DFT results

WC predicts that the (0001) surface of trigonal Te (P3121) (4.0 Å film) (remark: doubtful: it includes the strain energy of another functional's geometry) has an E_surf of 0.66 J/m^2.